First-principles data

formula	symmetry	system	expt.	method	result
Y2CuO2	I4/mmm	-	-	PBEsol	volume 17.1 Å³/atom
Li2O2	P-6m2	-	-	r2SCAN	electronic permittivity 2.74; lowest optical vibration 251 cm⁻¹; highest vibration at Γ, with the longitudinal shift 841 cm⁻¹; polar coupling factor 1/ε∞ − 1/ε0 0.259
RbPb3O3F3	R3	-	-	r2SCAN+rVV10	calculated band gap 1.35 eV
MgCd(OH)4	P-3m1	-	-	r2SCAN+rVV10	energy of formation -1.52 eV/atom
MgGa2N2	R-3m	-	-	HSE06	net moment 0.00 μB/atom
beta-ZrSi	-	-	ZrSi (FeB type, Pnma): formation enthalpy -37 kcal/mol (298 K)	PBE	energy of formation -0.95 eV/atom
Na2PdP2O7	P-1	no spin	-	r2SCAN+rVV10	energy of formation -2.08 eV/atom
K2NaMgP	P4/nmm	-	-	r2SCAN+rVV10	energy of formation -0.44 eV/atom
ZnAu(CN)3	Ima2	-	-	r2SCAN	density 3.01 g/cm³; energy above competing phases 295 meV/atom; cohesive energy 5.05 eV/atom
TlZnMoO4(OH)	Pnma	non-spin-polarized	-	r2SCAN+rVV10	calculated band gap 3.20 eV
alpha-GeTe	-	-	refractive index 6 (distorted rock-salt, electronic part, low-frequency (long-wavelength) limit)	HSE06, on the structure from r2SCAN+rVV10, of the electrons alone	refractive index in HSE06 5.645; birefringence in HSE06 0.646
Rb2BeTiO4	Cm	-	-	r2SCAN+rVV10	density 4.07 g/cm³; cohesive energy 5.45 eV/atom
CsSrAs	P4/nmm	element: Sr	-	a learned potential, harmonic, on a structure that the potential relaxed and DFT didn't	lowest optical phonon at Γ (negative if imaginary) by a learned potential 35 cm⁻¹; highest phonon at Γ without the LO shift by a learned potential 161 cm⁻¹; lowest phonon among the waves that double the cell (negative if imaginary) by a learned potential 17 cm⁻¹; most imaginary phonon (negative, or 0 if there is none) by a learned potential 0 cm⁻¹; top of the phonon spectrum by a learned potential 179 cm⁻¹; mean phonon frequency by a learned potential 92 cm⁻¹
HgPdF6	R-3	-	-	G0W0@r2SCAN (with r2SCAN's spin-orbit coupling added)	calculated least direct gap by G0W0 with spin-orbit coupling 4.22 eV; calculated excess of the least direct gap over the band gap by G0W0 with spin-orbit coupling 0.04 eV
BaHgO2	R-3m	-	-	r2SCAN+rVV10	calculated Kane energy of the transition across the least direct gap 0.00 eV
B2 ScAl	Pm-3m	-	-	r2SCAN	spin polarisation of the current, negative for the minority spin 0.0 %; lowest plasma frequency of any direction 3.67 eV; highest plasma frequency of any direction 3.67 eV; resistivity times mean free path 19.6 10⁻¹⁶ Ω m²; resistivity times mean free path, along the best axis 19.6 10⁻¹⁶ Ω m²; resistivity times mean free path, along the worst axis 19.6 10⁻¹⁶ Ω m²
Zr4ON4	I4/m	-	-	r2SCAN	width of the clear window above the lowest plasmon 0.07 eV; width of the hyperbolic range of photon energy 0.00 eV; chroma C* 39; lightness L* 67; redness a* 16; yellowness b* 36
hexagonal GeSb2Te4	R-3m	-	-	r2SCAN+D4, averaged at 300 K	mean hole mass 0.13 mₑ
CdI2-type HfTe2	-	-	-	r2SCAN+rVV10	calculated band gap 0.00 eV
Ba3WO3N2	Cc	-	-	r2SCAN+rVV10	net moment 0.00 μB/atom
SrMgH4	Cmc21	-	-	r2SCAN+rVV10	mean electron mass 0.91 m_e
Mg3SnO	Pm-3m	-	-	r2SCAN+rVV10	net moment 0.00 μB/atom
K4AgSnBi2	Pma2	-	-	r2SCAN+rVV10	energy of formation -0.37 eV/atom
NaPbF3	P6_3	-	-	r2SCAN	hydrostatic piezoelectric coefficient 38.1 pC/N; least principal strain coefficient in a field along the polar axis 9.1 pC/N; largest piezoelectric shear coefficient 29.0 pC/N; largest coupling of a shear thickness vibration 15.7 %